Q: What does HSE06 hybrid DFT give for CeAsO4 (I41/amd)?
A: The calculated E_g is 3.57 eV.